DFT (PBEsol) run on ZnCdIn₄O₈ (space group F-43m) (remark: doubtful) finished: hole mass (harmonic mean over directions) = 2.761 m_e